- Sc<sub>3</sub>MgN (Pm-3m, cubic): DFT-r2SCAN R(450 nm) 37 %, R(550 nm) 43 %, R(633 nm) 45 %, R(650 nm) 44 %
- Hf<sub>2</sub>TiPd<sub>4</sub>As<sub>4</sub> (Pm, monoclinic): DFT-r2SCAN Drude plasma energy ħΩ_p 1.03 eV, root-mean-square Fermi velocity 2.44 ×10⁵ m/s, interconnect figure of merit ρλ 124 ×10⁻¹⁶ Ω m², minimum plasma frequency 0.80 eV, maximum plasma frequency 1.21 eV, ρ × λ (best axis) 99.4 ×10⁻¹⁶ Ω m²
- Cu<sub>6</sub>AuSi (P-6m2, hexagonal): DFT-r2SCAN (remark: metallic, and in good metals electrons carry most of the heat) electronic thermal conductivity LσT at 300 K (Wiedemann–Franz) 79 W/m·K, Pugh's ductility index (B/G) 3.31, longitudinal wave velocity 4.73 km s⁻¹, speed of sound (transverse waves) 2.20 km s⁻¹, average elastic wave velocity v<sub>m</sub> 2.47 km s⁻¹, Debye temperature (Θ<sub>D</sub>) 318 K, amorphous limit of the lattice thermal conductivity 0.95 W/m·K
- monoclinic PbHClF2 (No. 11): DFT-r2SCAN electron effective mass m* 0.61 m₀